Formula  Symmetry  Case  Method  Remark  Result
amorphous indium-gallium oxide (1:5 In:Ga)  -  O atom (bonded to 1 In and 2 Ga; to 1 In and 3 Ga without the defect; 3.28 Å from the defect) at interstitial H (charge +1; as a hydroxyl; nearest metals Ga at 2.4 Å, Ga at 2.6 Å, Ga at 2.9 Å, Ga at 2.9 Å and In at 3.1 Å)  r²SCAN  not checked against measurements; a learned potential made the glass; includes a lasting rearrangement of the glass; without the cell's charged background, about 0.2 eV higher per unit of positive charge; with the core hole its sign may differ  O 1s XPS binding energy shift (initial-state approximation) referenced to the mean of all O sites in the defect-free film -0.16 eV; O 1s binding energy shift without final-state effects, relative to the same atom in the absence of the defect -0.28 eV
C  Fd-3m  Be on C's site next to Mg on C's site, charge -1, spin 1/2, about Cs symmetry, nucleus: C with 4 C at 1.49 to 1.55 Å, 1.49 Å from the atom with the most spin  DD-PBE0 on HSE06 geometries  -  ¹³C Fermi contact term a -15.7 MHz; anisotropic ¹³C HFC A_aniso (A∥ = A_iso + 2A_aniso) 1.00 MHz; N↑ − N↓ in the atom's Voronoi cell -0.003 electrons
α-cristobalite SiO2(101) surface with 4.9 single silanol groups per nm²  -  band of the bend of CH bonded to two C and Zr (mixed with the rock of CH3 bonded to N; the 3rd highest in wavenumber of 6 such; 2 modes per cell) at the reacting site after the step O-SiMe3* + ZrCp(NMe2)3 → O-Zr(C5H5)(NMe2)2* + SiMe3(NMe2) (earlier: SiMe3(NMe2) binds at O-H and loses NMe2 as HNMe2), 1.6 nm² surface cell  r2SCAN+rVV10  such values missed their lab check in r2SCAN+rVV10; the product may have lower forms  intensity-weighted band centre (harmonic) 1093 cm⁻¹
amorphous gallium-zinc oxide (2:1 Ga:Zn)  -  O atom (bonded to 2 Ga and 1 Zn; 2.82 Å from the defect) at an O vacancy holding one H (charge +1; as H on metal; the missing O was bonded to 3 Ga; nearest metals Ga at 1.6 Å, Ga at 2.7 Å, Ga at 3.2 Å, Ga at 3.4 Å and Zn at 3.4 Å)  r²SCAN  not checked against measurements; a learned potential made the glass; without the cell's charged background, about 0.2 eV higher per unit of positive charge; with the core hole its sign may differ  O 1s XPS binding energy shift (initial-state approximation) referenced to the mean of all O sites in the defect-free film -0.29 eV; O 1s binding energy shift without final-state effects, relative to the same atom in the absence of the defect -0.01 eV
amorphous In-Ga-Zn oxide (In:Ga:Zn = 2:1:2)  -  O atom (bonded to 1 In, 2 Ga and 1 Zn; 2.65 Å from the defect) at an O vacancy holding one H (charge +1; as H on metal; the missing O was bonded to 2 In and 1 Zn; nearest metals In at 2.1 Å, Zn at 2.5 Å, Zn at 2.6 Å, In at 2.7 Å and Zn at 3.2 Å)  r²SCAN  not checked against measurements; a learned potential made the glass; without the cell's charged background, about 0.2 eV higher per unit of positive charge; with the core hole its sign may differ  O 1s XPS binding energy shift (initial-state approximation) referenced to the mean of all O sites in the defect-free film 0.69 eV; O 1s binding energy shift without final-state effects, relative to the same atom in the absence of the defect 0.14 eV
hydroxylated monoclinic ZrO2(001) surface (7.5 bridging OH/nm²)  -  C atom (in C12H29N3Ta; bonded to N and 3 C) of the adsorbed product of the step O-H* + Ta(NtBu)(NEt2)3 → O-Ta(NtBu)(NEt2)2* + HNEt2, surface coverage 0.93 nm⁻²  r2SCAN+rVV10  the product may have lower forms  carbon–nitrogen bond length 1.44 Å; C–C bond length 1.54 Å; height above the topmost non-hydrogen atom of the adsorbate-free surface 2.8 Å
clean (10-10) facet of GaN  -  ordered monolayer of C6H6O (R-OH → RO* + H*, R = phenyl, H* on a surface anion)  r2SCAN+rVV10 on rev-vdW-DF2 geometries  not checked against measurements; a small difference, which magnifies errors  incremental reaction energy per added molecule (2.43 → 3.04 nm⁻², negative if exothermic) -3.6 eV; incremental reaction energy per added molecule (3.04 → 4.06 nm⁻², negative if exothermic) -2.2 eV
clean (100) facet of TiC  -  ordered monolayer of the thiol C18H38S (R-SH → RS* + ½ H2, R = octadecyl), molecular coverage 3.57 nm⁻², 1 per periodic cell  optB88-vdW on rev-vdW-DF2 geometries  not checked against measurements  SAM formation energy per molecule vs the unfunctionalized surface and gas-phase precursor (negative if exothermic) -2.96 eV
gold adatom on rhodium (111)  -  -  r2SCAN+rVV10  this method missed its lab check on barriers; the slab's magnetism may be an artefact  adatom migration barrier for hopping in the most favourable direction 0.131 eV
a shorted capacitor of wurtzite Al0.67Sc0.33N (0001) between Mo(110) electrodes  -  8 cation planes thick, ordered alloy with zigzag chains of the rarer cation, at +1% biaxial strain, bcc Mo strained to fit the film, abrupt single-domain model  r2SCAN+rVV10  not checked against measurements  electric field in the film perpendicular to the interfaces (positive in the polarisation direction) 1.8 MV/cm
amorphous indium-zinc oxide (5:1 In:Zn)  -  O atom (bonded to 4 In; 3.29 Å from the defect) at interstitial H (charge -1; as H on metal; nearest metals In at 1.9 Å, In at 2.0 Å, In at 2.9 Å, Zn at 3.1 Å and Zn at 3.4 Å)  LAK on r2SCAN geometries  such values missed their lab check; a learned potential made the glass; usually not the lowest form at this charge  ¹⁷O quadrupole coupling constant (C_Q) 2.50 MHz
amorphous multicomponent oxide with In, Ga and Zn cations in a mole ratio of 2:1:3  -  O atom (bonded to 1 In and 2 Ga; 2.95 Å from the defect) at an O vacancy (charge 0; the missing O was bonded to 1 In and 3 Zn; nearest metals In at 1.4 Å, Zn at 1.9 Å, Zn at 2.0 Å, Zn at 2.2 Å and Zn at 3.2 Å)  r²SCAN  such values missed their lab check; a learned potential made the glass  ¹⁷O quadrupole coupling constant (C_Q) 4.37 MHz; quadrupole asymmetry parameter η 0.40
amorphous Ga-Zn oxide (Ga:Zn = 5:1)  -  Ga atom (bonded to 6 O; 3.94 Å from the defect) at an O vacancy (charge +2; the missing O was bonded to 3 Ga; nearest metals Ga at 1.9 Å, Ga at 2.6 Å, Ga at 2.8 Å, Ga at 3.0 Å and Ga at 3.0 Å)  LAK on r2SCAN geometries  such values missed their lab check; a learned potential made the glass; includes a lasting rearrangement of the glass  ⁷¹Ga QCC (C_Q) 15.1 MHz
reaction AlH3(N(CH3)3)* → AlH3* + N(CH3)3* on Al-terminated Al3Ta(110) precovered with 17.9 Ta per nm²  -  supercell area of 1.4 nm²  harmonic transition-state theory on optB88-vdW//rev-vdW-DF2  the same calculation in rev-vdW-DF2 missed its lab check on clean surfaces' barriers; may be too fast, as any rise to the separated fragments isn't counted; further bonds break past the saddle  log10 of the reaction probability per gas-surface collision at 300 °C 0.0
gas-phase ligand exchange Ir(hfac)(CO)2 + SiH3N(CH3)2 → Ir(N(CH3)2)(CO)2 + SiH3OC(CF3)(CHC(CF3)(O))  -  hfac: hexafluoroacetylacetonate  ωB97X-D3(BJ)  -  Δ‡S at 298 K and 1 bar (singlet PES, referenced to separated reactants) -226.6 J/(mol K); ΔZPVE from the separated reactants to the singlet TS 10.7 kJ/mol
Al diffusion along the coincidence interface of Ru(0001) with Si-terminated 3C-SiC(111)  -  4:3 coincidence cell, rotation angle 30°, SiC strained by 1.4% and 1.4%  r²SCAN  this method missed its lab check; an idealized interface; metastable, as the host can rebuild around the defect  ΔE_seg (reference: most stable solute site in bulk Ru, negative = segregation favored) -0.60 eV
indium gallium zinc oxide  R3m  Sb-on-Zn substitution, ordered host, 1×10²⁰ defects per cm³ in charge state +1, excluding free-carrier scattering  r2SCAN + T-matrix and Boltzmann transport  this method missed its lab check on dopants that give free carriers; the defect's scattering is probably a little low; the real, disordered material conducts heat much less well  lattice contribution to the thermal conductivity in the c direction at 300 K 8.32 W/(m K)
sapphire (aluminium oxide)  -  Ta-on-Al substitution, neutral defect with 2 unpaired electrons, concentration 1 × 10²⁰ cm⁻³  PBEsol (partly with r2SCAN force constants) + T-matrix and Boltzmann transport  the same calculation in r2SCAN missed its lab check; leaves out scattering by the defect's spin or reorientation; sensitive to a small gap between the defect's levels  mean phonon-defect scattering rate τ⁻¹ at 2 THz from the force-constant perturbation V_K alone 1.7 ns⁻¹; mean phonon-defect scattering rate τ⁻¹ at 3 THz from the force-constant perturbation V_K alone 9.9 ns⁻¹; mean phonon-defect scattering rate τ⁻¹ at 4 THz from the force-constant perturbation V_K alone 37 ns⁻¹; mean phonon-defect scattering rate τ⁻¹ at 6 THz from the force-constant perturbation V_K alone 130 ns⁻¹; mean phonon-defect scattering rate τ⁻¹ at 8 THz from the force-constant perturbation V_K alone 120 ns⁻¹; mean phonon-defect scattering rate τ⁻¹ at 12 THz from the force-constant perturbation V_K alone 130 ns⁻¹
reaction AlH2(acac)* → AlH(acac)* + H* on Al-terminated NiAl(100)  -  acac: acetylacetonate  rev-vdW-DF2  this method puts whole depositions too far uphill; a bond is so stretched that an adsorbate may be little more than its pieces  reaction energy E_rxn, non-interacting separate adsorbates 0.02 eV
wet-etch step in which aqueous OH⁻ breaks the Al-As bond of the AlAs cluster model AlCl2(H2O)-AsH2  -  3 additional explicit water molecules, 1 M etchant, hydrolysis  ωB97M-V/SMD//B3LYP-D4  this method missed its lab check; the change with temperature is unreliable; the metal has fewer neighbors than in many solids, so may react far more easily than its film; the metal may hold too few waters; ωB97M-V's barriers on metals are below measured ones  Gibbs energy of activation at 80 °C taken as the largest increase from the reactants or any preceding minimum 36.3 kJ/mol; log10 of the reaction rate per bond in 1/s from the Eyring equation at 80 °C with 1 M etchant 7.5
Ga2O3  R-3c  corundum-type structure, in tension along [2-1-10], other stresses relaxed  r²SCAN  past the first instability in r2SCAN  ρv² of the slowest elastic wave at 11.6% elongation -12.6 GPa
gaseous Cr(CO)4(OH2)⁺  -  quartet, cation of: aquatetracarbonylchromium  r2SCAN-D4//ωB97X-D3(BJ)  a ground state's spin is unsure  doublet–quartet electronic energy gap (E_D − E_Q) -0.10 eV; ΔE_elec(sextet − quartet) 0.89 eV
wet-etch step in which HF and H3O⁺ in water jointly break the Si-Ge bond of the SiGe cluster model SiH3-GeH3  -  with 3 extra waters treated explicitly, 1 mol L⁻¹ preassembled etchant, direct pathway involving no adduct  DLPNO-CCSD(T)/CBS//B3LYP-D4 plus ωB97M-V/SMD solvation  this method missed its lab check; the change with temperature is unreliable; ωB97M-V's barriers for Ge and SiGe are far above those from measured etch rates  log10 of the per-bond transition state theory rate in s⁻¹ at 80 °C with 1 M preformed etchant complex -7.2
gallium antimonide  -  complex formed by a Sb vacancy and a Be-on-Ga substitution, charge state 0, Cs symmetry  r²SCAN  -  mean Be–Sb distance over 3 neighbors of the defect Be atom in a 64-site cell with one k-point 2.420 Å; net spin magnetic moment 0 μB